{"compound": "CaZrMn4Si4", "space_group": "P4/mmm, No. 123", "method": "r2SCAN+rVV10", "density of states within about 0.4 eV of the Fermi level [states/eV per atom]": 0.462, "spin polarisation near the Fermi level [%]": -30.32, "largest spin moment on one atom [μB]": 2.460}
{"compound": "Ti6Co5Cu", "space_group": "Immm, No. 71", "system": "Zn_{Co} center (site 2 of 3), 1 in 10", "method": "r2SCAN", "density of states within about 0.4 eV of the Fermi level [states/eV per atom]": 0.735, "spin polarisation near the Fermi level [%]": 41.26, "net spin moment of the cell [μB]": 6.546, "largest spin moment on one atom [μB]": 1.497}
{"compound": "CaCuO2(001) surface", "space_group": "Cmcm, No. 63", "system": "7.7 Å film", "method": "PBEsol", "electron affinity [eV]": 3.8}
{"compound": "orthorhombic BaSi2", "space_group": "Pnma", "system": "Cs substituting for Ba (11-fold site), 12.5% Cs", "method": "HSE06", "computed widest gap near the Fermi level [eV]": 1.245, "computed gap between filled and empty levels [eV]": 0.000, "expt.": "undoped BaSi2 (orthorhombic BaSi2 type, Pnma): band gap = 1.3 eV (300 K, indirect)"}
{"compound": "Ti2Ru", "space_group": "Cmcm", "system": "(010) surface, 13.2 Å film", "method": "PBEsol", "density of states within about 0.2 eV of the Fermi level [states/eV per atom]": 1.113}
{"compound": "6H-SiC", "system": "Cu_{Si} center (site 1 of 3), 1 in 24", "method": "r2SCAN+rVV10", "remark": "doubtful: the moment doesn't fit the electron count, so bands are partly filled on this k-mesh", "net spin moment of the cell [μB]": 1.625, "largest spin moment on one atom [μB]": 0.328}
{"compound": "VTa2NbC4", "space_group": "R3m, No. 160", "system": "Va_{V}[0] center, 32-atom cell, from the pure elements", "method": "PET-OMat-S (machine-learned potential)", "defect formation energy [eV]": 4.0}
{"compound": "double perovskite LiLa2NbO6(010) surface", "system": "8.6 Å film", "method": "HSE06", "electron affinity [eV]": 1.5}
{"compound": "ZnIr2Sn2", "space_group": "P-3m1", "method": "PET-MAD-S 1.6 (machine-learned potential)", "energy of formation [eV per atom]": -0.2}
{"compound": "Cr2Rh2C", "system": "(10-11) film, about 9 Å thick (on the ordered crystal's own axes), with Mo for the outermost Cr", "method": "r2SCAN", "work function [eV]": 4.4}
{"compound": "La2Ir3Hg", "space_group": "R-3m, No. 166", "method": "HSE06", "volume [Å³ per atom]": 20}
{"compound": "CrTi2NbN4", "space_group": "P2/m, No. 10", "system": "Mo_{Nb} center, 1 in 4", "method": "PBEsol", "density of states within about 0.4 eV of the Fermi level [states/eV per atom]": 0.505, "spin polarisation near the Fermi level [%]": 2.59, "net spin moment of the cell [μB]": 6.518, "largest spin moment on one atom [μB]": 1.677}
{"compound": "La2PdGa", "space_group": "P4/mmm, No. 123", "method": "PBEsol", "remark": "without LO-TO splitting", "top optical phonon [cm⁻¹]": 118}
{"compound": "Pb5CdSe3Te3", "space_group": "P1, No. 1", "system": "Vac_{Pb}[0] center (next to 1 Se and 5 Te), 24-atom cell", "method": "LDA", "computed widest gap near the Fermi level [eV]": 0.715, "computed gap between filled and empty levels [eV]": 0.000}
{"compound": "Mn2Pd3Ag6", "space_group": "C2/m, No. 12", "method": "PET-OMat-S (machine-learned potential)", "energy of formation [eV per atom]": -0.1}
{"compound": "CaMnF6", "space_group": "R-3, No. 148", "system": "Cu_{Ca} center, 1 in 4", "method": "PBEsol", "remark": "doubtful", "net spin moment of the cell [μB]": 11, "largest spin moment on one atom [μB]": 2.484}
{"compound": "CaLa2ZrO6(010) surface", "space_group": "P2_1/c, No. 14", "system": "12.0 Å film", "method": "r2SCAN+D3(BJ)-ATM", "ionization potential [eV]": 5.6}
{"compound": "Fe2CoGe", "space_group": "P4/mmm, No. 123", "system": "Vac_{Co}[0] center, 32-atom cell, from the pure elements", "method": "r2SCAN", "remark": "doubtful", "defect formation energy [eV]": 1.0}
{"compound": "AgCu2Al", "space_group": "P4mm", "method": "PBEsol", "density of states within about 0.2 eV of the Fermi level [states/eV per atom]": 0.276, "mean Fermi velocity [10⁵ m/s]": 10.42, "shear modulus (Hill average) [GPa]": 34.29, "Young's modulus (Hill average) [GPa]": 94.84, "elastic constant C11 [GPa]": 144.9, "elastic constant C12 [GPa]": 136.2}
{"compound": "GdPtSi", "system": "(110) slab, about 7 Å thick, with Au for the outermost Pt", "method": "HSEsol", "computed band gap [eV]": 0.0}
{"compound": "TiCr2", "space_group": "Fd-3m", "system": "Y substituting for Cr, 1 in 16", "method": "LDA", "density of states within about 0.4 eV of the Fermi level [states/eV per atom]": 0.875}
{"compound": "ZrNbW4", "space_group": "F-43m, No. 216", "system": "Hf_{W} center, 1 in 16", "method": "PBEsol", "substitution energy [eV]": 0.3}
{"compound": "PdTe2", "space_group": "P-3m1", "system": "Ir substituting for Pd, 16.7% Ir", "method": "PBEsol", "density of states within about 0.4 eV of the Fermi level [states/eV per atom]": 0.441}
{"compound": "Pb4O2SBr2", "space_group": "C2/m", "system": "(010) surface, 4.1 Å film", "method": "r2SCAN+rVV10", "ionization potential [eV]": 5.3}
{"compound": "Ta2MnCuPt12", "space_group": "I4/mmm, No. 139", "method": "r2SCAN", "density [g/cm³]": 19.25, "mean distance to the nearest neighbour [Å]": 2.755, "lattice constant a [Å]": 5.591, "lattice constant c [Å]": 15.57, "mean distance from Mn to its 12 nearest neighbours [Å]": 2.792, "mean distance from Cu to its 12 nearest neighbours [Å]": 2.785}
{"compound": "Ta2NbMoSe8", "space_group": "Imm2, No. 44", "system": "Vac_{Se}[0] center (site 4 of 4), 24-atom cell", "method": "LDA", "density of states within about 0.4 eV of the Fermi level [states/eV per atom]": 0.518}
{"compound": "NiAs-type TiSe", "system": "Cr_{Ti} center, 1 in 18", "method": "HSE06", "remark": "doubtful: the cells may be in different spin or electronic states, so their differences needn't come from the stated change", "density of states within about 0.4 eV of the Fermi level [states/eV per atom]": 0.335}
{"compound": "SnZrO3", "space_group": "P4mm, No. 99", "method": "GW (G₀W₀@PBE)", "computed band gap [eV]": 1.9}
{"compound": "Ba2Ag3Se2S2", "space_group": "I4/mmm, No. 139", "method": "BEEF-vdW", "density of states within about 0.2 eV of the Fermi level [states/eV per atom]": 0.226}
{"compound": "Y2Fe3Si(10-10) surface", "space_group": "P6_3/mmc, No. 194", "system": "13.2 Å film", "method": "HISS", "remark": "doubtful: it includes the strain energy of another functional's geometry", "surface energy [J/m²]": 0.8}
{"compound": "SiO2", "space_group": "P6_322, No. 182", "system": "Sb_{Si} center, 1 in 12", "method": "PBEsol", "net spin moment of the cell [μB]": 1.001, "largest spin moment on one atom [μB]": 0.242}
{"compound": "CoPdNi5(11-20) surface", "space_group": "R3m, No. 160", "system": "3.8 Å film", "method": "PBEsol", "mean distance to the nearest neighbour [Å]": 2.339, "distance between the film's outermost nuclei [Å]": 2.814, "shortest distance between two atoms [Å]": 2.200}